Calculations on tetragonal BaAg3Si [P4/nmm] with r²SCAN yield an absorption cross section per unit volume of a small sphere in water from 400 to 700 nm of 22 μm²/μm³ and an absorption cross section per unit volume of a small sphere in water from 700 to 1350 nm of 6.4 μm²/μm³. With r²SCAN, we obtain for orthorhombic Cu7Ag [Cmmm] an absorption cross section per unit volume of a small sphere in water from 400 to 700 nm of 29 μm²/μm³ and an absorption cross section per unit volume of a small sphere in water from 700 to 1350 nm of 1.1 μm²/μm³. With r²SCAN, we obtain for monoclinic RhIr [C2/m] an absorption cross section per unit volume of a small sphere in water from 400 to 700 nm of 6.3 μm²/μm³ and an absorption cross section per unit volume of a small sphere in water from 700 to 1350 nm of 1.6 μm²/μm³. Calculations on MoPt2-type VNi2 with r²SCAN yield an absorption cross section per unit volume of a small sphere in water from 400 to 700 nm of 8.0 μm²/μm³ and an absorption cross section per unit volume of a small sphere in water from 700 to 1350 nm of 3.5 μm²/μm³. Calculations on Mg4Au2In5 [P2/m] with r²SCAN yield an absorption cross section per unit volume of a small sphere in water from 400 to 700 nm of 8.2 μm²/μm³ and an absorption cross section per unit volume of a small sphere in water from 700 to 1350 nm of 1.5 μm²/μm³. With r2SCAN+rVV10, we obtain for cubic AgTe2 [Pa-3] an absorption cross section per unit volume of a small sphere in water from 400 to 700 nm of 19 μm²/μm³ and an absorption cross section per unit volume of a small sphere in water from 700 to 1350 nm of 12 μm²/μm³. Calculations on tetragonal NbPd9Au2 [P4/mmm] with r²SCAN yield an absorption cross section per unit volume of a small sphere in water from 400 to 700 nm of 13 μm²/μm³ and an absorption cross section per unit volume of a small sphere in water from 700 to 1350 nm of 3.4 μm²/μm³. With r²SCAN, we obtain for Pd5AlSb [P4/mmm] an absorption cross section per unit volume of a small sphere in water from 400 to 700 nm of 16 μm²/μm³ and an absorption cross section per unit volume of a small sphere in water from 700 to 1350 nm of 2.6 μm²/μm³. With r²SCAN, we obtain for IrZnBi [I4/mmm] an absorption cross section per unit volume of a small sphere in water from 400 to 700 nm of 12 μm²/μm³ and an absorption cross section per unit volume of a small sphere in water from 700 to 1350 nm of 4.5 μm²/μm³. Calculations on β-W with r²SCAN yield an absorption cross section per unit volume of a small sphere in water from 400 to 700 nm of 9.9 μm²/μm³ and an absorption cross section per unit volume of a small sphere in water from 700 to 1350 nm of 3.0 μm²/μm³. With r²SCAN, we obtain for orthorhombic Nb5Rh6Pd [Immm] an absorption cross section per unit volume of a small sphere in water from 400 to 700 nm of 9.0 μm²/μm³ and an absorption cross section per unit volume of a small sphere in water from 700 to 1350 nm of 3.1 μm²/μm³. With r²SCAN, we obtain for CaMgAu2Zn2 [P-3m1] an absorption cross section per unit volume of a small sphere in water from 400 to 700 nm of 24 μm²/μm³ and an absorption cross section per unit volume of a small sphere in water from 700 to 1350 nm of 4.5 μm²/μm³.